Simulation summary

Task: estimate the GGA-PBEsol result for the alpha-cristobalite SiO2(001) surface (#96) (5.3 Å thin film) (remark: doubtful).
Answer: distance between the film's outermost nuclei 4.122 Å

Task: estimate the GGA-PBEsol result for the LaHg2(11-20) surface (#191) (5.0 Å thin film).
Answer: distance between the film's outermost nuclei 2.927 Å

Q: What does r²SCAN give for the In2AlAs3(100) surface (#119) (4.2 Å thin film) (remark: doubtful)?
A: The distance between the film's outermost nuclei is 2.829 Å.

Task: estimate the r²SCAN result for the (001) surface of LiH (Fm-3m) (16.1 Å film).
Answer: distance between the film's outermost nuclei 13.99 Å and shortest distance between two atoms 1.951 Å

Q: What does GGA-PBE give for the Cs2HF(11-20) surface (#166) (6.6 Å thin film)?
A: The distance between the film's outermost nuclei is 4.554 Å and the shortest distance between two atoms is 2.847 Å.

Q: What does GGA-PBEsol give for the ordered Cs0.5Rb0.5H(11-20) surface (#166) (4.3 Å thin film)?
A: The distance between the film's outermost nuclei is 2.309 Å and the shortest distance between two atoms is 2.706 Å.

Task: estimate the GGA-PBEsol result for the monoclinic HfO2(001) surface (5.2 Å thin film).
Answer: distance between the film's outermost nuclei 4.450 Å

Task: estimate the r²SCAN result for the CoNiGeSi(110) surface (#25) (4.4 Å thin film) (remark: doubtful: the cells may differ in a second way, such as a distortion that only some of them made, so their differences needn't come from the stated change).
Answer: distance between the film's outermost nuclei 2.659 Å